First-principles data

ordered Hg₀.₇₅Zn₀.₂₅Se (No. 121) by PBEsol → Hill shear modulus 17.14 GPa, Hill-averaged Young's modulus 46.53 GPa, elastic stiffness c11 67.46 GPa, elastic stiffness c12 48.21 GPa, elastic stiffness c13 48.17 GPa, elastic stiffness c33 67.18 GPa
ordered Hg₀.₆Zn₀.₄Te (No. 119), +1.2% [001] uniaxial strain by Stillinger-Weber (force field) → atomic volume 31.6 Å^3/atom